Formula & System & Theory & Remark & Result \\
\hline
zb-Al$_{0.75}$Sc$_{0.25}$N:Ge with Ge on 18.8% of cation sites and compensating cation vacancies on 6.25% & 0 GPa, Al$_{24}$Sc$_{12}$Ge$_9$N$_{48}$ quasirandom supercell, single configuration & DFT-LDA & not checked against measurements & cell parameter a 4.456 Å \\
polar orthorhombic (Pca21) HfO2 with La on 12.5% of the cation sites, Ge on 6.25% of the cation sites and compensating vacancies on 3.12% of the O sites & stress-free, one quasi-random Hf26La4Ge2O62 cell & HSE06 hybrid DFT & not checked against measurements; the polar phase is strongly distorted & cell parameter a 5.349 Å; b lattice parameter 5.119 Å; unit-cell parameter c 5.120 Å \\
rutile-type TiO$_2$–SiO$_2$ superlattice with (110) interfaces & 1 and 3 cation planes in turn, stress-free, space group Pmm2, the ideal rutile cell's axes a ≤ b & DFT (PBEsol) & not checked against measurements; its symmetry isn't settled & lattice parameter along the a axis 4.322 Å; b-axis lattice constant 4.322 Å; c-axis length 2.740 Å; V per formula unit 25.59 Å³ \\
layered hexagonal (held flat) Al0.75Sc0.25N with Zn on 8.33% of the cation sites and Si on 8.33% of the cation sites & stress-free, one quasi-random Al28Sc12Si4Zn4N48 cell & DFT (PBEsol) & not checked against measurements & cell parameter a 3.395 Å; unit-cell parameter c 4.267 Å \\